Computed values

dimolybdenum carbide (Mo2C) (Pbcn), one added atom of tungsten, in a Mo site, the original Mo pushed off it / r²SCAN / Bader charge of W 0.91 e / magnetic moment of W 0 μB / relaxation volume 16.6 Å³ / shortest W-C distance 2.08 Å